Mn5Co6Al (space group Cmmm) by r2SCAN, for the best-conducting or the mean polarisation (remark: above a zero of ε1 at 1.44 eV that is too damped to count) -> energy of the lowest plasmon for the best-conducting or the mean polarisation 16.24 eV
Pd3B (space group C2/m) by r2SCAN, for the best-conducting or the mean polarisation (remark: above a zero of ε1 at 3.75 eV that is too damped to count) -> energy of the lowest plasmon for the best-conducting or the mean polarisation 22.54 eV
Sc4Bi3Se (space group R-3m) by r2SCAN, for the best-conducting or the mean polarisation (remark: above a zero of ε1 at 0.76 eV that is too damped to count) -> energy of the lowest plasmon for the best-conducting or the mean polarisation 15.81 eV
Fe3Co7 (space group P4/mmm) by r2SCAN, for the best-conducting or the mean polarisation (remark: above a zero of ε1 at 2.07 eV that is too damped to count) -> energy of the lowest plasmon for the best-conducting or the mean polarisation 15.71 eV
AgZn3 (space group P-6m2), wavelength: 633, thickness: 10 by r2SCAN, for the best-conducting or the mean polarisation -> energy of the lowest plasmon for the best-conducting or the mean polarisation 10.38 eV
HfTa2C (space group Cmmm) by r2SCAN, for the best-conducting or the mean polarisation (remark: above a zero of ε1 at 1.74 eV that is too damped to count) -> energy of the lowest plasmon for the best-conducting or the mean polarisation 20.26 eV
HfPd2Cd (space group Fm-3m) by r2SCAN, for the best-conducting or the mean polarisation (remark: above a zero of ε1 at 2.04 eV that is too damped to count) -> energy of the lowest plasmon for the best-conducting or the mean polarisation 11.20 eV
LaNbSi3 (space group P63/mmc), wavelength: 633, thickness: 10 by PBEsol, for the best-conducting or the mean polarisation (remark: above a zero of ε1 at 0.58 eV that is too damped to count) -> energy of the lowest plasmon for the best-conducting or the mean polarisation 15.55 eV
Fe2CrAl (space group Fm-3m) by r2SCAN, for the best-conducting or the mean polarisation (remark: above a zero of ε1 at 1.37 eV that is too damped to count) -> energy of the lowest plasmon for the best-conducting or the mean polarisation 18.20 eV
NdPd4As2 (space group P42/mnm) by r2SCAN, for the best-conducting or the mean polarisation (remark: above a zero of ε1 at 2.93 eV that is too damped to count) -> energy of the lowest plasmon for the best-conducting or the mean polarisation 14.00 eV
Sr2ZnAl (space group R3m) by r2SCAN, for the best-conducting or the mean polarisation (remark: above a zero of ε1 at 3.21 eV that is too damped to count) -> energy of the lowest plasmon for the best-conducting or the mean polarisation 9.77 eV
InSn3Bi (space group P21/m) by r2SCAN+rVV10, for the best-conducting or the mean polarisation -> energy of the lowest plasmon for the best-conducting or the mean polarisation 13.19 eV